{"formula": "Mn_Zn at the 180° domain wall parallel to (213̄0) in hexagonal wurtzite ZnO", "case": "IDB* domain wall, kink-to-kink distance 2½ cells, step carried by the kinks already present, charge state q = 0, planar defect density of 1 per 89 Å² of wall", "xc": "r2SCAN on r2SCAN+rVV10 geometries", "remark": "not checked against measurements", "energy barrier for the DW to step through the point defect, easy direction of motion [eV]": 0.460, "Eb (wall step through the defect, harder direction) [eV]": 0.461, "overall energy barrier for the domain wall to pass the defect, easier direction [eV]": 0.510, "largest overall uphill energy for the domain wall to get past the defect, harder of the two directions [eV]": 0.523, "DW migration barrier, defect-free, same wall area [eV]": 0.486}
{"formula": "N in place of O at the 180° domain wall on (21-30) in wurtzite ZnO", "case": "an IDB* with a kink every 2½ cells, whose step moves those kinks, charge -1, one defect per 89 Å² of wall", "xc": "r2SCAN+rVV10", "remark": "not checked against measurements; uncorrected for its images' field, which can attract the wall", "energy barrier for the DW to step through the point defect, easy direction of motion [eV]": 0.407, "Eb (wall step through the defect, harder direction) [eV]": 0.408, "overall energy barrier for the domain wall to pass the defect, easier direction [eV]": 0.624, "largest overall uphill energy for the domain wall to get past the defect, harder of the two directions [eV]": 0.647}
{"formula": "B_Ga at the 180° domain wall parallel to (112̄0) in hexagonal wurtzite GaN", "case": "armchair inversion domain wall, charge state q = 0, areal defect density 1/(114 Å²), flat-wall motion", "xc": "HSE06 on r2SCAN+rVV10 geometries", "remark": "not checked against measurements", "energy barrier for the DW to step through the point defect, easy direction of motion [eV]": 2.225, "Eb (wall step through the defect, harder direction) [eV]": 2.225, "overall energy barrier for the domain wall to pass the defect, easier direction [eV]": 2.539, "largest overall uphill energy for the domain wall to get past the defect, harder of the two directions [eV]": 2.539, "DW migration barrier, defect-free, same wall area [eV]": 2.262}
{"formula": "Ti_Al at the 180° domain wall parallel to (101̄0) in hexagonal wurtzite AlN", "case": "zigzag inversion domain boundary (IDB*), charge state q = +1, one defect per 185 Å² of wall, planar wall motion", "xc": "HSE06 on r2SCAN+rVV10 geometries", "remark": "not checked against measurements; uncorrected for its images' field, which can attract the wall", "energy barrier for the DW to step through the point defect, easy direction of motion [eV]": 5.476, "Eb (wall step through the defect, harder direction) [eV]": 5.513, "overall energy barrier for the domain wall to pass the defect, easier direction [eV]": 6.017, "largest overall uphill energy for the domain wall to get past the defect, harder of the two directions [eV]": 6.018}